Calculated properties

Ni₆BSi₂ (space group P-62m), under biaxial strain of +1% in the (0001) plane, other dimensions fixed
functional: rSCAN
DOS within ~0.2 eV of E_F: 0.450 states/eV per atom